First-principles data

[r2SCAN with HSE06 band edges] Sr2ZnS3 (space group Pnma), Zn on S's site, site 4c at 0.01 0.25 0.4: transition level above valence band (-1/-2) = 2.89 eV, transition level below conduction band (-1/-2) = 0.49 eV
[r2SCAN with HSE06 band edges] Tl2I3O9 (space group P-1, no. 2), S atom occupying an O lattice site, 2i site at (0.41, 0.2, 0.41), in equilibrium with the host's decomposition products (remark: further charges may be stable): formation energy with Fermi level in mid gap = 7.57 eV
[HSE06] MgGeTeO6 (space group P-31c, no. 163), F atom occupying an O lattice site: transition level above valence band (+1/0) = 3.69 eV, transition level below conduction band (+1/0) = 1.04 eV, transition level above valence band (0/-1) = 3.77 eV, transition level below conduction band (0/-1) = 0.96 eV
[r2SCAN] MgF2 (space group Pbcn), (110) surface, ending in F over Mg: surface energy = 0.93 J/m2
[r2SCAN with HSE06 band edges] foordite Nb2SnO6, In atom occupying a Sn lattice site, Δμ at the growth limit of lowest defect ΔHf: formation energy with Fermi level at valence band top (charge +1) = 0.02 eV, formation energy with Fermi level at valence band top (charge 0) = 1.01 eV, formation energy with Fermi level at valence band top (charge -1) = 2.35 eV
[HSE06] copper titanium sulfide (Cu4TiS4) (space group I-42m, no. 121), (102)-oriented surface, top layer Cu4TiS4, then Cu4TiS4, from the bulk band edges: ionization energy = 5.71 eV
[DD-RSH-CAM] Li2PtI6O18 (space group P3, no. 143), Mg atom occupying a Li lattice site, 1a (0, 0, 0): transition level above valence band (+1/0) = 2.86 eV, transition level below conduction band (+1/0) = 2.05 eV, transition level above valence band (0/-1) = 3.52 eV, transition level below conduction band (0/-1) = 1.39 eV
[r2SCAN with HSE06 band edges] wolframite-type ScTaO4 (space group P2/c), Pr on Sc's site, in the growth that favours it most (remark: further charges may be stable): formation energy with Fermi level in mid gap = 0.98 eV
[r2SCAN with HSE06 band edges] Al5As3S3 (space group Pmm2, no. 25), native S interstitial, Δμ at the growth limit of lowest defect ΔHf (remark: further charges may be stable): formation energy with Fermi level at valence band top (charge 0) = 2.49 eV, formation energy with Fermi level at valence band top (charge -1) = 5.02 eV, formation energy with Fermi level at valence band top (charge -2) = 6.26 eV
[HSE06] silver mercury indium sulfide (AgHg2InS4) (space group I-42m, no. 121), (110)-oriented surface, top layer Hg2S2, then AgInS2, from the bulk band edges: electron affinity = 5.46 eV
[HSE06] alpha-quartz SiO2 (space group P3221), C on O's site: transition level above valence band (+2/0) = 1.96 eV, transition level below conduction band (+2/0) = 5.82 eV, transition level above valence band (0/-1) = 5.11 eV, transition level below conduction band (0/-1) = 2.68 eV, transition level above valence band (-1/-2) = 5.67 eV, transition level below conduction band (-1/-2) = 2.11 eV
[r2SCAN] neodymium gold antimonide (NdAuSb) (space group P63/mmc, no. 194), (10-14)-oriented surface, top layer Au, then Sb: surface energy = 0.79 J/m2
[r2SCAN with HSE06 band edges] strontium bismuth scandium oxide (Sr2BiScO6) (space group P21/c, no. 14), Eu atom occupying a Sr lattice site: transition level above valence band (+1/0) = 2.66 eV, transition level below conduction band (+1/0) = 1.05 eV, transition level above valence band (0/-2) = 3.17 eV, transition level below conduction band (0/-2) = 0.54 eV, transition level above valence band (-2/-3) = 3.30 eV, transition level below conduction band (-2/-3) = 0.41 eV
[r2SCAN] barium scandium tantalum oxide (Ba3Sc2TaO9) (space group P-3m1, no. 164), (10-10)-oriented surface, top layer half a plane of O, then BaScO, 2 O and BaTaO: tensile surface stress averaged over directions = 0.3 N/m
[r2SCAN] calcium iridium oxide (Ca3IrO6) (space group P21/c, no. 14), (010)-oriented surface, top layer O, then O: moment within spheres of topmost atoms (Ir) = 1.01 μB
[r2SCAN] UV2Al20 (space group Fd-3m), (110) surface, ending in half a plane of VAl over 2 Al: tensile surface stress averaged over directions = 2.2 N/m